compound  case  theory  remark  result
solid Re(C6H5O)(CO)3 (C6H5O has SMILES [O-]C=C1C=CC=C1)  molecular crystal, space group P21/c, 4 formula units per primitive cell  rev-vdW-DF2  this method missed its lab check on differences between like compounds; melting and decomposition are ignored; this method overstates metal-organics' vapor pressures, on average over tenfold; this functional's sublimation energies depend on the pseudopotentials  base-10 logarithm of the vapor pressure in Pa at 25 °C -1.2; base-10 logarithm of the vapor pressure in Pa at 50 °C 0.1; base-10 logarithm of the vapor pressure in Pa at 100 °C 2.3; base-10 logarithm of the vapor pressure in Pa at 150 °C 4.0; sublimation point at 1 Torr 368 K
solid B3N3Cl6 (SMILES ClB1N(Cl)B(Cl)N(Cl)B(Cl)N1Cl)  molecular crystal, space group R3, 1 formula unit per primitive cell  rev-vdW-DF2  this method missed its lab check on differences between like compounds; melting and decomposition are ignored; this functional's sublimation energies depend on the pseudopotentials  base-10 logarithm of the vapor pressure in Pa at 25 °C -2.4; base-10 logarithm of the vapor pressure in Pa at 75 °C 0.1; base-10 logarithm of the vapor pressure in Pa at 125 °C 2.0; base-10 logarithm of the vapor pressure in Pa at 175 °C 3.5; sublimation point at 1 Torr 400 K
solid Cr(C4H7)(C5H5)(CO)2 (C4H7 has SMILES C=C([CH2-])C)  molecular crystal, space group P21/c, 4 formula units per primitive cell  rev-vdW-DF2  this method missed its lab check on differences between like compounds; melting and decomposition are ignored; this method overstates metal-organics' vapor pressures, on average over tenfold; this functional's sublimation energies depend on the pseudopotentials  base-10 logarithm of the vapor pressure in Pa at 25 °C -0.8; base-10 logarithm of the vapor pressure in Pa at 50 °C 0.5; base-10 logarithm of the vapor pressure in Pa at 100 °C 2.6; base-10 logarithm of the vapor pressure in Pa at 150 °C 4.1; sublimation point at 1 Torr 361 K
solid Ti(C18H15As)2Cl4 (C18H15As has SMILES c1ccc([As](c2ccccc2)c2ccccc2)cc1)  molecular crystal, space group P-1, 1 formula unit per primitive cell, an ordered model of a disordered crystal  r²SCAN+rVV10//rev-vdW-DF2  the same calculation in rev-vdW-DF2 missed its lab check on differences between like compounds; melting and decomposition are ignored; a very soft mode may overstate the entropy and pressure  base-10 logarithm of the vapor pressure in Pa at 25 °C -20.8; base-10 logarithm of the vapor pressure in Pa at 300 °C 0.3; base-10 logarithm of the vapor pressure in Pa at 350 °C 2.1; base-10 logarithm of the vapor pressure in Pa at 400 °C 3.6; sublimation point at 1 Torr 625 K
solid Cr(C5H7O3)3 (C5H7O3 has SMILES COC(=O)C=C(C)[O-])  molecular crystal, space group P-1, 2 formula units per primitive cell, hypothetical packing copied from the Al analogue  r²SCAN-D4//rev-vdW-DF2  the same calculation in rev-vdW-DF2 missed its lab check on differences between like compounds; melting and decomposition are ignored; this method overstates metal-organics' vapor pressures, on average over tenfold; a very soft mode may overstate the entropy and pressure  base-10 logarithm of the vapor pressure in Pa at 25 °C -2.3; base-10 logarithm of the vapor pressure in Pa at 75 °C 1.0; base-10 logarithm of the vapor pressure in Pa at 125 °C 3.4; base-10 logarithm of the vapor pressure in Pa at 175 °C 5.3; sublimation point at 1 Torr 370 K
solid Hf2(C8H14NO2)2(OiPr)6 (C8H14NO2 has SMILES COCCN=C(C)C=C(C)[O-])  molecular crystal, space group P-1, 1 formula unit per primitive cell, hypothetical packing copied from the Zr analogue  PBE0-D4//rev-vdW-DF2  the same calculation in rev-vdW-DF2 missed its lab check on differences between like compounds; melting and decomposition are ignored; this method overstates metal-organics' vapor pressures, on average over tenfold  base-10 logarithm of the vapor pressure in Pa at 25 °C -3.5; base-10 logarithm of the vapor pressure in Pa at 125 °C 2.9; base-10 logarithm of the vapor pressure in Pa at 175 °C 5.0; base-10 logarithm of the vapor pressure in Pa at 225 °C 6.6; sublimation point at 1 Torr 383 K
solid Mn(C5H4I)(CO)3 (C5H4I has SMILES Ic1cc[cH-]c1)  molecular crystal, space group P212121, 4 formula units per primitive cell  PBE0-D4//rev-vdW-DF2  the same calculation in rev-vdW-DF2 missed its lab check on differences between like compounds; melting and decomposition are ignored; this method overstates metal-organics' vapor pressures, on average over tenfold; a very soft mode may overstate the entropy and pressure  base-10 logarithm of the vapor pressure in Pa at 0 °C 0.0; base-10 logarithm of the vapor pressure in Pa at 25 °C 1.4; base-10 logarithm of the vapor pressure in Pa at 50 °C 2.5; base-10 logarithm of the vapor pressure in Pa at 100 °C 4.3; sublimation point at 1 Torr 314 K
solid C2H9B3Cl2N4 (SMILES CN(C)B1NB(Cl)NB(Cl)N1)  molecular crystal, space group P-1, 4 formula units per primitive cell  PBE0-D4//rev-vdW-DF2  the same calculation in rev-vdW-DF2 missed its lab check on differences between like compounds; melting and decomposition are ignored; a very soft mode may overstate the entropy and pressure  base-10 logarithm of the vapor pressure in Pa at 25 °C 0.8; base-10 logarithm of the vapor pressure in Pa at 50 °C 2.0; base-10 logarithm of the vapor pressure in Pa at 100 °C 3.8; base-10 logarithm of the vapor pressure in Pa at 150 °C 5.1; sublimation point at 1 Torr 327 K